La4Ga2Si5 (space group P2/m); r²SCAN; ε_2 at 0.5 eV excluding the intraband (Drude) term 45; ε_2 at 0.75 eV excluding the intraband (Drude) term 34; ε_2 at 1 eV excluding the intraband (Drude) term 29; ε_2 at 1.25 eV excluding the intraband (Drude) term 31; ε_2 at 1.5 eV excluding the intraband (Drude) term 30; ε_2 at 2 eV excluding the intraband (Drude) term 19
tetragonal GaNiMn2 (space group I-4m2); r²SCAN; ε_2 at 0.5 eV excluding the intraband (Drude) term 38; ε_2 at 0.75 eV excluding the intraband (Drude) term 27; ε_2 at 1 eV excluding the intraband (Drude) term 28; ε_2 at 1.25 eV excluding the intraband (Drude) term 26; ε_2 at 1.5 eV excluding the intraband (Drude) term 27; ε_2 at 2 eV excluding the intraband (Drude) term 22
La4P3Cl (space group Cmmm); r2SCAN+rVV10; ε_2 at 3 eV excluding the intraband (Drude) term 5.5; ε_2 at 5 eV excluding the intraband (Drude) term 6.8
Y6Rh2In (space group Immm); r²SCAN; ε_2 at 3 eV excluding the intraband (Drude) term 10; ε_2 at 5 eV excluding the intraband (Drude) term 6.0